Task: estimate the RPBE result for W replacing Al at the (101)[010] STGB in θ-CuAl₂ (solute concentration at the boundary of 1 atom/0.92 nm²) (remark: not checked against measurements; a lower structure of the clean boundary exists).
Answer: E_seg at the most stable segregation site, relative to a substitutional site in bulk CuAl₂ (negative if bound) -0.19 eV